formula  symmetry  system  method  remark  net spin magnetic moment per cell [μ_B]  maximum site-projected spin moment [μ_B]
TlSnBr3  #161  Hg at the Tl position (Hg_Tl), 1 in 6  r2SCAN meta-GGA  doubtful: the moment doesn't fit the electron count, so bands are partly filled on this k-mesh  0.556  0.064